{"compound": "AgYSr₂Se₄", "space_group": "#10", "method": "r2SCAN+rVV10 shifted to the HSE06 gap", "calculated energy difference ΔE (absorption onset minus band gap) [eV]": 1.20, "threshold energy for direct absorption of 10 per micrometer [eV]": 3.37, "α_direct at λ = 589 nm [per μm]": 0.096, "η_max of an ideal 0.5 μm thick solar cell (direct transitions only) [%]": 5.2}
{"compound": "Hg2CdTe2S", "space_group": "Cmc21", "method": "r2SCAN+rVV10 shifted to the HSE06 gap", "calculated energy difference ΔE (absorption onset minus band gap) [eV]": 0.06, "threshold energy for direct absorption of 10 per micrometer [eV]": 2.27, "α_direct at λ = 589 nm [per μm]": 8.8, "η_max of an ideal 0.5 μm thick solar cell (direct transitions only) [%]": 20.8}
{"compound": "Li4Tb3SbS8", "space_group": "R-3m", "method": "r2SCAN shifted to the HSE06 gap", "remark": "4f levels left out", "calculated energy difference ΔE (absorption onset minus band gap) [eV]": 1.00, "threshold energy for direct absorption of 10 per micrometer [eV]": 3.32, "α_direct at λ = 589 nm [per μm]": 0.00, "η_max of an ideal 0.5 μm thick solar cell (direct transitions only) [%]": 2.3}
{"compound": "VZrO₄", "space_group": "#109", "method": "r2SCAN+U shifted to the HSE06 gap", "calculated energy difference ΔE (absorption onset minus band gap) [eV]": 0.15, "threshold energy for direct absorption of 10 per micrometer [eV]": 2.42, "α_direct at λ = 589 nm [per μm]": 0.00, "η_max of an ideal 0.5 μm thick solar cell (direct transitions only) [%]": 15.6}
{"compound": "ScHoK₂Te₄", "space_group": "#10", "method": "r2SCAN+rVV10 shifted to the HSE06 gap", "remark": "4f levels left out", "calculated energy difference ΔE (absorption onset minus band gap) [eV]": 0.62, "threshold energy for direct absorption of 10 per micrometer [eV]": 2.54, "α_direct at λ = 589 nm [per μm]": 0.47, "η_max of an ideal 0.5 μm thick solar cell (direct transitions only) [%]": 14.8}
{"compound": "MoHfO₄", "space_group": "#12", "method": "r2SCAN+U shifted to the HSE06 gap", "calculated energy difference ΔE (absorption onset minus band gap) [eV]": 0.02, "threshold energy for direct absorption of 10 per micrometer [eV]": 3.79, "α_direct at λ = 589 nm [per μm]": 4.8, "η_max of an ideal 0.5 μm thick solar cell (direct transitions only) [%]": 23.3}
{"compound": "AlCsPo₂", "space_group": "#15", "method": "r2SCAN shifted to the HSE06 gap+SOC", "calculated energy difference ΔE (absorption onset minus band gap) [eV]": 0.13, "threshold energy for direct absorption of 10 per micrometer [eV]": 2.38, "α_direct at λ = 589 nm [per μm]": 1.5, "η_max of an ideal 0.5 μm thick solar cell (direct transitions only) [%]": 20.7}
{"compound": "ordered Mg₀.₅Hg₀.₅Se", "space_group": "#160", "method": "r2SCAN+rVV10 shifted to the HSE06 gap", "calculated energy difference ΔE (absorption onset minus band gap) [eV]": 0.03, "threshold energy for direct absorption of 10 per micrometer [eV]": 2.33, "α_direct at λ = 589 nm [per μm]": 8.2, "η_max of an ideal 0.5 μm thick solar cell (direct transitions only) [%]": 31.7}
{"compound": "C₁₅H₁₈N₄", "space_group": "#2", "method": "r2SCAN+rVV10 shifted to the HSE06 gap", "calculated energy difference ΔE (absorption onset minus band gap) [eV]": 0.03, "threshold energy for direct absorption of 10 per micrometer [eV]": 2.38, "α_direct at λ = 589 nm [per μm]": 0.00, "η_max of an ideal 0.5 μm thick solar cell (direct transitions only) [%]": 14.1}
{"compound": "C₈H₂₄MnN₂Se₁₀Sn₄", "space_group": "#82", "method": "r2SCAN+rVV10 shifted to the HSE06 gap", "calculated energy difference ΔE (absorption onset minus band gap) [eV]": 0.12, "threshold energy for direct absorption of 10 per micrometer [eV]": 2.83, "α_direct at λ = 589 nm [per μm]": 0.00, "η_max of an ideal 0.5 μm thick solar cell (direct transitions only) [%]": 16.8}
{"compound": "BiLa₂H₃", "space_group": "#12", "method": "r2SCAN shifted to the HSE06 gap+SOC", "calculated energy difference ΔE (absorption onset minus band gap) [eV]": 0.25, "threshold energy for direct absorption of 10 per micrometer [eV]": 1.22, "α_direct at λ = 589 nm [per μm]": 36, "η_max of an ideal 0.5 μm thick solar cell (direct transitions only) [%]": 17.0}
{"compound": "VCeO₃", "space_group": "#14", "method": "r2SCAN+U shifted to the HSE06 gap", "calculated energy difference ΔE (absorption onset minus band gap) [eV]": 0.07, "threshold energy for direct absorption of 10 per micrometer [eV]": 3.45, "α_direct at λ = 589 nm [per μm]": 0.00, "η_max of an ideal 0.5 μm thick solar cell (direct transitions only) [%]": 5.2}
{"compound": "Tl2PtI4Br2", "space_group": "C2/m", "method": "r2SCAN+rVV10 shifted to the HSE06 gap", "calculated energy difference ΔE (absorption onset minus band gap) [eV]": 0.55, "threshold energy for direct absorption of 10 per micrometer [eV]": 2.19, "α_direct at λ = 589 nm [per μm]": 8.2, "η_max of an ideal 0.5 μm thick solar cell (direct transitions only) [%]": 17.2}
{"compound": "LaCmS₃", "space_group": "#62", "method": "r2SCAN shifted to the HSE06 gap", "calculated energy difference ΔE (absorption onset minus band gap) [eV]": 0.72, "threshold energy for direct absorption of 10 per micrometer [eV]": 3.00, "α_direct at λ = 589 nm [per μm]": 0.77, "η_max of an ideal 0.5 μm thick solar cell (direct transitions only) [%]": 12.9}
{"compound": "MoTeSe", "space_group": "R3m", "method": "r2SCAN+rVV10 shifted to the HSE06 gap", "calculated energy difference ΔE (absorption onset minus band gap) [eV]": 0.51, "threshold energy for direct absorption of 10 per micrometer [eV]": 1.70, "α_direct at λ = 589 nm [per μm]": 26, "η_max of an ideal 0.5 μm thick solar cell (direct transitions only) [%]": 18.2}
{"compound": "UKRb₂Te₄", "space_group": "#10", "method": "r2SCAN+rVV10 shifted to the HSE06 gap", "calculated energy difference ΔE (absorption onset minus band gap) [eV]": 0.14, "threshold energy for direct absorption of 10 per micrometer [eV]": 1.69, "α_direct at λ = 589 nm [per μm]": 18, "η_max of an ideal 0.5 μm thick solar cell (direct transitions only) [%]": 27.4}
{"compound": "Hg₂PbTeO₆", "space_group": "#148", "method": "r2SCAN shifted to the HSE06 gap", "calculated energy difference ΔE (absorption onset minus band gap) [eV]": 0.59, "threshold energy for direct absorption of 10 per micrometer [eV]": 2.98, "α_direct at λ = 589 nm [per μm]": 0.00, "η_max of an ideal 0.5 μm thick solar cell (direct transitions only) [%]": 5.0}
{"compound": "Y₂O₂Te", "space_group": "#194", "method": "r2SCAN shifted to the HSE06 gap+SOC", "calculated energy difference ΔE (absorption onset minus band gap) [eV]": 0.98, "threshold energy for direct absorption of 10 per micrometer [eV]": 3.51, "α_direct at λ = 589 nm [per μm]": 0.81, "η_max of an ideal 0.5 μm thick solar cell (direct transitions only) [%]": 11.4}
{"compound": "NbON", "space_group": "#1", "method": "r2SCAN shifted to the HSE06 gap", "calculated energy difference ΔE (absorption onset minus band gap) [eV]": 0.17, "threshold energy for direct absorption of 10 per micrometer [eV]": 2.99, "α_direct at λ = 589 nm [per μm]": 0.00, "η_max of an ideal 0.5 μm thick solar cell (direct transitions only) [%]": 6.9}
{"compound": "Ga₄SiSe₇", "space_group": "#7", "method": "r2SCAN+rVV10 shifted to the HSE06 gap", "calculated energy difference ΔE (absorption onset minus band gap) [eV]": 0.27, "threshold energy for direct absorption of 10 per micrometer [eV]": 3.08, "α_direct at λ = 589 nm [per μm]": 0.00, "η_max of an ideal 0.5 μm thick solar cell (direct transitions only) [%]": 10.9}
{"compound": "CrAsTe", "space_group": "Pca21", "method": "r2SCAN shifted to the HSE06 gap", "calculated energy difference ΔE (absorption onset minus band gap) [eV]": 0.44, "threshold energy for direct absorption of 10 per micrometer [eV]": 1.71, "α_direct at λ = 589 nm [per μm]": 27, "η_max of an ideal 0.5 μm thick solar cell (direct transitions only) [%]": 20.4}
{"compound": "HfRbH₂Cl₈", "space_group": "#2", "method": "r2SCAN+rVV10 shifted to the HSE06 gap", "calculated energy difference ΔE (absorption onset minus band gap) [eV]": 0.12, "threshold energy for direct absorption of 10 per micrometer [eV]": 2.08, "η_max of an ideal 0.5 μm thick solar cell (direct transitions only) [%]": 21.7}
{"compound": "CaMgGe2S6", "space_group": "C2/c", "method": "r2SCAN shifted to the HSE06 gap", "calculated energy difference ΔE (absorption onset minus band gap) [eV]": 0.16, "threshold energy for direct absorption of 10 per micrometer [eV]": 3.33, "α_direct at λ = 589 nm [per μm]": 0.00, "η_max of an ideal 0.5 μm thick solar cell (direct transitions only) [%]": 10.9}
{"compound": "NiV₂P₃O₁₂", "space_group": "#2", "method": "r2SCAN+U shifted to the HSE06 gap", "calculated energy difference ΔE (absorption onset minus band gap) [eV]": 0.01, "threshold energy for direct absorption of 10 per micrometer [eV]": 1.54, "α_direct at λ = 589 nm [per μm]": 3.0, "η_max of an ideal 0.5 μm thick solar cell (direct transitions only) [%]": 24.5}